DFT results

- wurtzite ZnO with Cd on 25% of the cation sites, (0001) film at -2% biaxial strain, one quasi-random Zn36Cd12O48 cell, uniform polarization reversal through the layered hexagonal structure: r²SCAN (remark: not checked against measurements) ferroelectric switching barrier 298.3 meV per formula unit, end-point energy difference of the switching path (final minus initial) at fixed dopant arrangement 0.9 meV per formula unit, half the switched polarization along c 87.6 μC/cm2